Relaxed structures from a DFT study of interstitial Si at the C core of the 90° Shockley partial in SiC (F-43m)

They can include metastable forms and reference structures, such as a clean host or a free molecule. Learned potentials proposed many of the starting structures, and made any amorphous part.

The defect in the dipole's cell (C288Si289), relaxed in r2SCAN:
577
Lattice="15.0888 -15.1411 0.0158 16.9147 15.1411 -0.0209 0 0 12.3218" pbc="T T T"
C 15.724 -12.929 0.014
Si 17.47 -12.284 0.014
C 12.052 -10.434 0.011
Si 13.838 -9.788 0.011
C 8.436 -7.911 0.012
C 13.817 -7.893 0.007
Si 15.601 -7.26 0.007
C 15.628 -5.37 0.007
Si 22.676 -4.787 0.008
Si 6.605 -4.702 0.009
Si 17.411 -4.739 0.006
C 17.49 -2.852 0.009
C 22.693 -2.924 0
C 27.887 -2.918 0.033
C 6.534 -2.809 0.006
C 12.179 -2.831 0.001
Si 24.436 -2.306 0.04
Si 2.896 -2.196 0.012
Si 14.01 -2.202 0.005
Si 19.268 -2.225 0.013
C 2.649 -0.308 0.035
C 14.261 -0.318 0.005
C 19.414 -0.335 0.027
C 29.489 -0.34 0.008
Si 0.85 0.319 0.012
Si 16.05 0.32 0.001
Si 6.064 0.364 0.017
C 27.27 2.122 0
C 16.256 2.208 0.001
C 21.598 2.157 0.007
Si 18.053 2.842 0.003
Si 29.059 2.811 -0.006
Si 12.816 2.904 -0.001
C 18.142 4.732 0
C 23.525 4.659 0.014
C 12.864 4.771 0.001
Si 25.338 5.295 0.01
Si 14.626 5.381 -0.001
Si 19.936 5.357 0.004
C 9.343 7.261 -0.011
C 14.64 7.256 0
C 19.964 7.252 -0.001
Si 11.108 7.872 0.009
Si 16.404 7.889 -0.004
Si 21.754 7.881 0.002
C 11.092 9.739 0.027
C 16.377 9.774 -0.007
C 21.737 9.783 -0.007
Si 12.847 10.363 0.011
Si 18.14 10.409 -0.009
C 18.056 12.296 -0.013
Si 14.517 12.908 0.001
Si 27.701 0.227 0.085
Si 21.177 0.278 0.052
Si 10.903 0.507 0.139
Si 23.475 2.742 0.072
Si 8.809 0.512 1.168
C 9.407 -2.739 1.449
C 14.745 -10.407 1.55
C 20.037 -10.359 1.53
Si 16.512 -9.77 1.548
C 11.127 -7.9 1.546
C 16.49 -7.884 1.546
C 21.78 -7.867 1.534
Si 12.925 -7.262 1.549
Si 23.552 -7.27 1.541
Si 18.259 -7.248 1.544
C 12.956 -5.36 1.549
C 18.28 -5.368 1.544
C 23.546 -5.418 1.542
C 7.551 -5.31 1.544
Si 20.054 -4.752 1.544
Si 9.365 -4.67 1.508
Si 14.758 -4.734 1.549
C 20.119 -2.869 1.541
Si 21.893 -2.271 1.547
Si 11.325 -2.155 1.528
C 22.086 -0.383 1.511
C 26.877 -0.428 1.532
C 3.273 2.231 1.536
C 13.634 2.221 1.541
C 18.914 2.204 1.55
C 8.447 2.328 1.466
Si 4.991 2.911 1.517
Si 15.408 2.851 1.544
Si 10.196 2.957 1.523
C 26.244 4.637 1.538
C 15.489 4.737 1.54
C 20.826 4.717 1.547
C 10.218 4.808 1.534
Si 6.702 5.415 1.506
Si 11.987 5.393 1.538
Si 17.266 5.37 1.54
C 22.664 7.241 1.542
C 11.992 7.257 1.544
C 17.292 7.259 1.537
Si 13.755 7.877 1.541
Si 19.071 7.892 1.537
C 13.733 9.747 1.545
C 19.051 9.786 1.534
Si 15.481 10.396 1.537
Si 20.83 10.428 1.533
C 15.409 12.277 1.535
Si 17.144 12.929 1.532
C 16.96 14.82 1.536
C 13.072 -12.94 1.554
Si 14.831 -12.297 1.554
Si 11.131 -9.82 1.555
Si 7.543 -7.246 1.556
Si 25.291 -4.768 1.581
C 25.248 -2.884 1.617
C 3.843 -2.816 1.556
C 14.851 -2.841 1.554
Si 16.657 -2.207 1.554
Si 26.989 -2.231 1.568
Si 5.624 -2.146 1.568
C 5.359 -0.256 1.615
C 11.739 -0.302 1.59
C 16.849 -0.318 1.561
Si 3.507 0.345 1.567
Si 13.476 0.328 1.563
Si 18.638 0.317 1.566
Si 30.262 0.305 1.555
C 24.382 2.084 1.605
Si 26.285 2.679 1.558
Si 20.747 2.821 1.563
Si 22.641 5.318 1.563
Si 23.943 0.21 1.685
C 9.084 -0.277 2.89
Si 8.598 -2.107 3.021
Si 21.321 0.268 3.043
Si 27.586 0.263 3.014
Si 7.581 2.959 3.015
C 7.583 4.815 3.041
C 15.734 -12.925 3.095
Si 17.479 -12.282 3.095
C 12.066 -10.418 3.091
C 17.404 -10.398 3.088
Si 13.844 -9.78 3.089
Si 19.156 -9.753 3.081
C 8.441 -7.897 3.092
C 13.826 -7.886 3.087
C 19.135 -7.88 3.081
Si 15.608 -7.254 3.086
Si 20.898 -7.262 3.077
Si 10.235 -7.24 3.083
C 15.639 -5.365 3.086
C 20.904 -5.405 3.08
C 10.253 -5.311 3.071
Si 22.672 -4.83 3.081
Si 12.073 -4.708 3.088
Si 17.424 -4.732 3.085
Si 6.656 -4.645 3.091
C 22.678 -3.007 3.073
C 27.877 -2.903 3.092
C 12.149 -2.809 3.099
C 17.517 -2.845 3.086
C 6.655 -2.675 3.091
Si 2.892 -2.198 3.092
Si 14.001 -2.192 3.098
Si 19.307 -2.218 3.085
C 2.665 -0.306 3.095
C 14.254 -0.307 3.125
C 19.509 -0.33 3.079
C 29.432 -0.328 3.085
Si 0.872 0.323 3.087
Si 10.85 0.35 3.091
Si 16.049 0.327 3.111
C 11.006 2.243 3.058
C 16.258 2.215 3.087
C 21.641 2.158 3.096
C 27.289 2.167 3.077
C 5.828 2.359 3.07
Si 29.061 2.824 3.071
Si 12.778 2.861 3.074
Si 18.056 2.851 3.087
C 12.842 4.742 3.077
C 18.145 4.742 3.081
C 23.544 4.662 3.111
Si 25.354 5.311 3.081
Si 9.344 5.417 3.069
Si 14.614 5.366 3.078
Si 19.942 5.366 3.084
C 14.634 7.244 3.078
C 9.341 7.272 3.074
C 19.975 7.267 3.078
Si 11.107 7.877 3.08
Si 16.4 7.884 3.077
Si 21.771 7.902 3.079
C 11.092 9.74 3.089
C 16.377 9.768 3.074
C 21.769 9.824 3.072
Si 12.844 10.375 3.081
Si 18.139 10.406 3.073
C 18.055 12.293 3.07
Si 14.503 12.923 3.068
Si 24.366 -2.319 3.21
Si 6.028 0.508 3.216
Si 23.535 2.727 3.156
C 23.879 -0.51 3.648
Si 8.112 0.518 4.252
C 22.327 -0.489 4.405
C 26.822 -0.377 4.543
C 13.072 -12.934 4.637
Si 14.833 -12.295 4.636
C 14.748 -10.404 4.631
C 20.036 -10.354 4.631
Si 11.158 -9.783 4.629
Si 16.514 -9.768 4.629
C 11.142 -7.876 4.623
C 16.493 -7.881 4.626
C 21.782 -7.866 4.619
Si 23.551 -7.265 4.632
Si 7.544 -7.241 4.632
Si 12.936 -7.249 4.625
Si 18.263 -7.246 4.622
C 12.968 -5.353 4.623
C 18.288 -5.367 4.624
C 23.55 -5.41 4.635
C 7.551 -5.309 4.631
Si 20.063 -4.754 4.62
Si 9.363 -4.669 4.622
Si 14.77 -4.728 4.626
C 20.139 -2.88 4.62
C 3.828 -2.834 4.625
C 14.872 -2.84 4.627
C 9.398 -2.74 4.619
Si 21.92 -2.314 4.601
Si 26.996 -2.267 4.609
Si 16.683 -2.201 4.627
Si 5.591 -2.146 4.629
C 16.91 -0.314 4.631
Si 18.717 0.32 4.618
Si 30.247 0.311 4.607
C 3.268 2.232 4.626
C 13.617 2.226 4.622
C 18.929 2.211 4.621
C 8.439 2.33 4.55
Si 20.76 2.823 4.617
Si 26.366 2.803 4.625
Si 4.988 2.918 4.622
Si 10.191 2.914 4.597
Si 15.401 2.854 4.62
C 15.484 4.739 4.619
C 20.831 4.723 4.622
C 26.287 4.708 4.618
C 10.214 4.781 4.605
Si 22.643 5.335 4.63
Si 6.703 5.414 4.593
Si 11.981 5.384 4.616
Si 17.264 5.372 4.618
C 11.988 7.251 4.618
C 17.29 7.258 4.617
C 22.664 7.253 4.62
Si 13.753 7.872 4.616
Si 19.07 7.889 4.617
C 13.732 9.74 4.613
C 19.049 9.779 4.612
Si 15.48 10.395 4.612
Si 20.825 10.42 4.611
C 15.406 12.279 4.606
Si 17.145 12.931 4.609
C 16.965 14.824 4.611
Si 25.311 -4.807 4.653
C 25.298 -2.958 4.684
Si 11.281 -2.155 4.653
C 5.187 -0.283 4.684
C 11.548 -0.267 4.698
Si 3.449 0.337 4.652
Si 13.401 0.344 4.654
C 24.576 2.136 4.699
Si 25.056 0.251 4.854
C 7.837 -0.283 5.959
C 27.881 -2.924 6.147
Si 8.323 -2.139 6.094
C 19.623 -0.329 6.112
C 29.417 -0.342 6.137
Si 21.519 0.27 6.06
Si 27.618 0.255 6.076
C 21.682 2.167 6.129
C 5.881 2.262 6.146
Si 7.59 2.945 6.103
C 7.581 4.803 6.128
Si 9.344 5.403 6.146
Si 12.847 10.352 6.147
C 18.061 12.294 6.149
Si 14.506 12.903 6.139
C 15.733 -12.924 6.179
Si 17.476 -12.279 6.177
C 12.063 -10.416 6.172
C 17.405 -10.39 6.17
Si 13.845 -9.777 6.171
Si 19.156 -9.732 6.163
C 8.444 -7.888 6.174
C 13.826 -7.882 6.168
C 19.142 -7.858 6.163
Si 15.611 -7.251 6.167
Si 10.241 -7.245 6.163
Si 20.911 -7.239 6.16
C 15.643 -5.36 6.167
C 20.932 -5.365 6.165
C 10.269 -5.333 6.151
Si 22.707 -4.766 6.176
Si 6.606 -4.7 6.17
Si 12.084 -4.717 6.162
Si 17.432 -4.728 6.164
C 22.766 -2.88 6.178
C 6.535 -2.807 6.168
C 12.182 -2.825 6.161
C 17.533 -2.839 6.164
Si 2.901 -2.197 6.175
Si 14.015 -2.196 6.163
Si 19.336 -2.212 6.154
C 2.662 -0.308 6.202
C 14.263 -0.311 6.163
Si 0.869 0.323 6.177
Si 16.055 0.328 6.151
Si 6.067 0.365 6.179
C 16.256 2.216 6.158
C 27.289 2.153 6.164
C 11.062 2.354 6.153
Si 23.547 2.764 6.175
Si 29.065 2.828 6.156
Si 12.812 2.908 6.159
Si 18.056 2.851 6.152
C 18.142 4.739 6.158
C 23.547 4.685 6.166
C 12.861 4.774 6.159
Si 25.355 5.326 6.155
Si 14.624 5.382 6.159
Si 19.939 5.36 6.157
C 9.341 7.26 6.155
C 14.639 7.256 6.158
C 19.966 7.255 6.158
Si 11.11 7.86 6.163
Si 16.404 7.889 6.156
Si 21.755 7.886 6.158
C 11.095 9.717 6.176
C 16.379 9.771 6.153
C 21.738 9.786 6.154
Si 18.142 10.407 6.152
Si 24.551 -2.317 6.274
Si 10.899 0.509 6.302
C 25.102 -0.501 6.644
Si 8.809 0.513 7.332
C 26.651 -0.513 7.456
C 9.407 -2.737 7.611
Si 18.703 0.316 7.644
C 8.445 2.328 7.629
C 13.073 -12.94 7.711
Si 14.834 -12.294 7.716
C 14.746 -10.405 7.712
C 20.038 -10.356 7.692
Si 11.135 -9.812 7.709
Si 16.514 -9.766 7.71
C 11.129 -7.895 7.707
C 16.495 -7.879 7.707
C 21.779 -7.864 7.698
Si 12.928 -7.258 7.708
Si 23.547 -7.27 7.71
Si 7.544 -7.24 7.715
Si 18.266 -7.24 7.705
C 12.96 -5.356 7.708
C 18.294 -5.358 7.705
C 23.545 -5.415 7.72
C 7.552 -5.307 7.708
Si 9.366 -4.668 7.669
Si 14.763 -4.73 7.706
Si 20.072 -4.734 7.705
C 3.844 -2.817 7.718
C 14.861 -2.837 7.707
C 20.157 -2.849 7.703
Si 27.001 -2.346 7.684
Si 11.326 -2.153 7.688
Si 16.673 -2.203 7.696
Si 21.941 -2.236 7.71
Si 5.625 -2.146 7.731
C 11.739 -0.3 7.749
C 16.89 -0.315 7.68
C 22.197 -0.349 7.685
Si 3.513 0.346 7.731
Si 13.476 0.331 7.718
Si 30.24 0.307 7.665
C 3.276 2.233 7.699
C 13.633 2.224 7.7
C 18.932 2.204 7.681
Si 26.279 2.718 7.691
Si 20.764 2.815 7.673
Si 4.993 2.913 7.679
Si 15.408 2.854 7.7
Si 10.195 2.956 7.685
C 15.488 4.74 7.7
C 20.833 4.714 7.692
C 26.247 4.655 7.695
C 10.218 4.805 7.696
Si 22.641 5.332 7.702
Si 6.702 5.418 7.669
Si 11.987 5.389 7.7
Si 17.266 5.371 7.699
C 11.992 7.25 7.705
C 22.664 7.25 7.7
C 17.292 7.259 7.699
Si 13.754 7.872 7.698
Si 19.072 7.891 7.697
C 13.731 9.743 7.694
C 19.052 9.784 7.695
Si 15.481 10.391 7.691
Si 20.831 10.427 7.694
C 15.405 12.273 7.679
Si 17.142 12.927 7.684
C 16.943 14.82 7.68
Si 25.31 -4.843 7.751
C 25.3 -3.015 7.804
C 5.363 -0.256 7.778
C 24.382 2.133 7.757
Si 24.025 0.261 7.894
C 9.085 -0.278 9.053
Si 27.53 0.222 9.092
C 12.047 -10.441 9.25
C 17.404 -10.396 9.249
Si 19.158 -9.748 9.243
C 13.818 -7.895 9.247
C 19.139 -7.872 9.244
Si 15.604 -7.259 9.246
Si 10.231 -7.247 9.243
Si 20.904 -7.248 9.241
C 15.635 -5.369 9.245
C 20.914 -5.379 9.248
C 10.251 -5.316 9.232
Si 12.072 -4.712 9.247
Si 17.419 -4.734 9.242
C 27.889 -2.921 9.237
C 17.507 -2.847 9.238
Si 14.003 -2.194 9.25
Si 19.289 -2.219 9.229
Si 8.599 -2.107 9.183
C 19.455 -0.329 9.196
C 29.378 -0.346 9.157
Si 0.86 0.322 9.236
Si 16.064 0.323 9.242
Si 21.225 0.294 9.161
C 27.245 2.116 9.217
C 11.008 2.242 9.22
C 16.264 2.211 9.237
C 21.609 2.17 9.242
C 5.829 2.359 9.231
Si 18.062 2.841 9.23
Si 29.052 2.801 9.225
Si 12.78 2.86 9.236
Si 7.581 2.958 9.178
C 12.842 4.741 9.24
C 18.149 4.734 9.236
C 7.582 4.814 9.203
Si 25.339 5.306 9.233
Si 9.344 5.413 9.231
Si 14.614 5.366 9.24
Si 19.944 5.359 9.236
C 14.631 7.246 9.241
C 9.341 7.267 9.237
C 19.975 7.262 9.236
Si 16.399 7.883 9.238
Si 21.769 7.9 9.239
C 16.372 9.768 9.235
C 21.768 9.822 9.234
Si 12.849 10.347 9.237
Si 18.137 10.405 9.233
C 18.05 12.293 9.227
Si 14.51 12.904 9.209
C 15.733 -12.926 9.254
Si 17.48 -12.282 9.256
Si 13.836 -9.79 9.25
C 8.438 -7.905 9.255
Si 22.682 -4.783 9.256
Si 6.656 -4.646 9.254
C 22.707 -2.915 9.268
C 12.15 -2.811 9.257
C 6.655 -2.677 9.254
Si 24.459 -2.324 9.331
Si 2.889 -2.199 9.251
C 2.656 -0.307 9.251
C 14.265 -0.308 9.271
Si 10.852 0.349 9.252
Si 23.476 2.777 9.258
C 23.525 4.681 9.263
Si 11.113 7.854 9.251
C 11.104 9.704 9.267
Si 6.028 0.508 9.379
C 24.454 -0.456 9.521
Si 8.112 0.518 10.414
Si 30.21 0.297 10.748
C 8.44 2.33 10.712
C 16.94 14.822 10.749
C 13.055 -12.951 10.786
Si 14.824 -12.306 10.792
C 14.739 -10.415 10.791
C 20.036 -10.354 10.791
Si 11.14 -9.819 10.791
Si 16.508 -9.775 10.789
C 11.124 -7.904 10.783
C 16.485 -7.888 10.787
C 21.782 -7.864 10.779
Si 12.925 -7.265 10.786
Si 18.255 -7.251 10.784
Si 23.551 -7.263 10.789
Si 7.54 -7.249 10.795
C 12.957 -5.366 10.783
C 18.271 -5.374 10.785
C 23.551 -5.403 10.795
C 7.55 -5.316 10.792
Si 20.04 -4.757 10.786
Si 25.316 -4.812 10.818
Si 9.361 -4.674 10.783
Si 14.759 -4.738 10.785
C 25.317 -2.955 10.845
C 20.081 -2.883 10.785
C 3.824 -2.836 10.785
C 14.859 -2.848 10.785
C 9.399 -2.743 10.779
Si 21.835 -2.3 10.792
Si 27.056 -2.34 10.803
Si 11.283 -2.158 10.812
Si 16.664 -2.21 10.781
Si 5.588 -2.147 10.79
C 27.131 -0.466 10.768
C 21.761 -0.417 10.772
C 5.182 -0.284 10.843
C 16.879 -0.324 10.781
Si 3.442 0.336 10.81
Si 13.412 0.34 10.809
Si 18.661 0.313 10.771
C 24.347 2.02 10.832
C 3.266 2.232 10.786
C 13.623 2.222 10.781
C 18.914 2.2 10.779
Si 26.351 2.735 10.785
Si 15.407 2.847 10.778
Si 20.73 2.824 10.784
Si 4.987 2.917 10.782
Si 10.192 2.912 10.758
C 26.239 4.642 10.777
C 15.487 4.734 10.779
C 20.821 4.719 10.784
C 10.215 4.779 10.766
Si 22.629 5.332 10.796
Si 6.703 5.415 10.753
Si 11.983 5.38 10.783
Si 17.267 5.365 10.778
C 11.99 7.246 10.791
C 22.66 7.247 10.784
C 17.291 7.254 10.777
Si 13.753 7.872 10.783
Si 19.07 7.885 10.777
C 13.729 9.745 10.784
C 19.046 9.777 10.772
Si 15.478 10.396 10.775
Si 20.823 10.418 10.773
C 15.399 12.284 10.766
Si 17.14 12.93 10.765
C 11.556 -0.27 10.857
Si 25.509 0.102 10.923
Si 23.384 0.195 10.877
C 7.835 -0.284 12.12
C 17.4 -10.397 12.33
Si 19.151 -9.738 12.324
C 19.134 -7.867 12.324
Si 10.234 -7.26 12.326
Si 20.901 -7.25 12.32
C 20.909 -5.383 12.323
C 10.265 -5.344 12.311
Si 12.079 -4.725 12.324
Si 8.323 -2.141 12.254
C 24.411 -0.442 12.296
C 5.881 2.261 12.306
C 11.065 2.353 12.314
Si 7.591 2.945 12.263
C 7.582 4.803 12.287
Si 9.346 5.403 12.304
